We ran GGA-PBE on the (110) FeCo<sub>2</sub>Zn surface [P4/mmm, #123] (6.1 Å thick) and found that its net magnetic moment μ is 1.40 μB per atom.